Formula & Space group & Case & Method & Remark & Fermi-contact hyperfine coupling a for silicon-29 [MHz] & Silicon-29 dipolar hyperfine coupling constant (A∥ − A_iso)/2 [MHz] \\
\hline
4H-SiC & P63mc & Cl on C's site next to Ga on Si's site, 4H polytype, charge +1, spin 1/2, on the hexagonal site of C and the hexagonal site of Si, about Cs symmetry, nucleus: Si with 4 C at 1.87 to 1.90 Å, 3.15 Å from the atom with the most spin, mean of 2 alike & HSE06 & the isotropic part lacks core polarization & -22.6 & -1.43 \\
diamond cubic Si & Fd-3m & Bi on Si's site next to Se on Si's site, charge 0, spin 1/2, about C3v symmetry, nucleus: Si with 4 Si at 2.36 Å, 3.66 Å from the atom with the most spin, mean of 6 alike & PBEsol on HSE06 geometries & probably depends on the cell's size; the isotropic part lacks core polarization & -11.9 & -0.55 \\